Calculated properties

PBEsol run on Nb2Ta3C5 [C2/m], -2.4% biaxial strain in the (010) plane finished: longest Ta bond length in the first coordination shell = 2.213 angstrom, out-of-plane strain ε_⊥ for the (010) orientation = 1.620 %
PBE run on Zr3La4O12 [R-3], -0.8% biaxial strain in the (10-10) plane finished: calculated E_g = 3.95 eV
PBEsol run on ZrPbO3 [Amm2], +3% biaxial strain in the (100) plane, other dimensions held (remark: without LO-TO splitting) finished: top zone-centre optical mode = 508 1/cm
PBEsol run on HfGeSiO6 [P2] (remark: doubtful) finished: direction-averaged hole mass m_h (harmonic mean) = 2.471 m_0
PBE run on Al2Ni [Immm] finished: longest Ni bond length in the first coordination shell = 2.730 angstrom
WC run on Ru2NiCu [R3m], on the lattice of Co2NiCu finished: calculated E_g = 0.00 eV
PBE run on vacancy-ordered double perovskite PbCs2Cl6 (remark: doubtful) finished: direction-averaged hole mass m_h (harmonic mean) = 2.103 m_0
MACE-MPA-0 (machine-learned potential) run on WNbTaC3 [Imm2] finished: average volume per atom = 11.1 Å³/atom
PBEsol run on TiHfN2 [P-6m2] finished: mean density of states in a window of roughly ±0.2 eV centred on E_F = 0.273 states/eV per atom, Fermi-surface average of v_F = 4.204 10⁵ m/s
HSE06 run on InN [F-43m] finished: calculated E_g = 0.36 eV [measured: band gap = 0.61 eV (zincblende, direct)]
PBEsol run on W2GaCuO8 [P2], -2.4% uniaxial strain along [001] finished: calculated direct band gap = 0.681 eV
RPBE run on TaAlBa2O6 [Fm-3m], started as C2/m finished: energy relative to the Fm-3m phase = 0.01 meV/atom, Poisson's ratio from the Hill-averaged bulk and shear moduli = 0.240, v_L (polycrystal) = 6.140 km s⁻¹, shear sound speed (polycrystalline) = 3.592 km s⁻¹, Θ_D (elastic) = 501.0 K